Calculated properties

When a sheet of AgBrCl is calculated with MS-PBEl, the work function is 6.42 eV. When a nanosheet of Zr6S3Se8Cl (pair arrangement: intermediate) is calculated with DFT (r2SCAN) (remark: doubtful), the work function is 4.98 eV.